Calculated properties

O16 Pb2 Te7 (C2, #5)
functional: HSE
magnetic moment: 0.00 μB per atom